Computed values

compound, symmetry, theory, excess of the least direct gap over the band gap by DD-r2SCANH [eV]
wolframite InNbO4, -, DD-r²SCANH with spin-orbit coupling, 0.11
F6KP, #166, DD-r²SCANH, 0.00
orthorhombic LaO4Ta, -, DD-r²SCANH with spin-orbit coupling, 0.08
Li11Sr2N5, Cmmm, DD-r²SCANH with spin-orbit coupling, 0.25